La₁₀N₂O₄Se₇S [#8] by HSE (remark: doubtful: it includes the strain energy of another functional's geometry) => energy of mixing from La5NO2S4 and La5NO2Se4 in the C2/m structure -5.145 meV/atom
Ta₇V₆ [#166] by PET-MAD-S 1.6 (machine-learned potential) => lowest optical phonon at the zone centre (negative if imaginary) 71.10 cm⁻¹
SrHfPd₂ [#123] by MACE-MPA-0 (machine-learned potential) => lowest optical phonon at the zone centre (negative if imaginary) 67.38 cm⁻¹
La₆Au₃CdCu₁₁Sn₉ [#21] by r²SCAN => lattice constant a 6.328 Å, lattice constant b 19.15 Å, lattice constant c 10.54 Å
TiMo2Al2, (100) film, about 10 Å thick (on the ordered crystal's own axes), with Pt for the outermost Al by HISS => calculated band gap 0.0 eV
WPt₁₂ [#204], neutral point defect Hᵢ, 26 atoms per supercell by HSE => density of states within about 0.4 eV of the Fermi level 0.700 states/eV per atom
TiIrSi [#157] by HSE (remark: doubtful: the average over energy may be far from the value at the Fermi level itself, and can even change the other way) => density of states within about 0.4 eV of the Fermi level 0.354 states/eV per atom
Rb₂TeBr₄I₂ [#87] by PET-MAD-S 1.6 (machine-learned potential) => formation energy -1.2 eV/atom
LaPt₂Zn₄ [#136] by GGA-PBEsol (remark: without LO-TO splitting) => highest zone-center phonon 202 cm-1
In7As3Sb4 [C2/m], Si substituting for In (next to 1 As and 5 Sb), 1 in 21 by HISS (remark: doubtful: the cells may differ in a second way, such as a distortion that only some of them made, so their differences needn't come from the stated change) => density of states within about 0.4 eV of the Fermi level 0.339 states/eV per atom
BaPtAl6 [P4/mmm], neutral Al-on-Pt antisite, 32-atom cell by DFT-LDA => density of states within about 0.4 eV of the Fermi level 0.267 states/eV per atom
BaYZn2Ge2, (11-20) film, about 8 Å thick (on the ordered crystal's own axes) by r²SCAN => density of states within about 0.2 eV of the Fermi level 0.685 states/eV per atom
Hf3Zr3CN5 [Pmm2], neutral Hf-on-Zr antisite (site 3 of 3), 24-atom cell by GGA-PBEsol => density of states within about 0.4 eV of the Fermi level 0.270 states/eV per atom
Pt₄Cu₂Al₉ [#2], neutral point defect V_Al (next to 6 Al and 5 Pt), 30 atoms per supercell by GGA-PBEsol => density of states within about 0.4 eV of the Fermi level 0.251 states/eV per atom
Zr₃RuZn₂ [#123] by HSE => elastic constant C33 168.5 GPa, elastic constant C44 70.52 GPa, Poisson's ratio (Hill average) 0.293, longitudinal speed of sound in a polycrystal 5.337 km/s, transverse speed of sound in a polycrystal 2.888 km/s, elastic Debye temperature 366.1 K
CaRh2GaGe [I4mm] by r2SCAN+SOC => density of states within about 0.4 eV of the Fermi level 0.388 states/eV per atom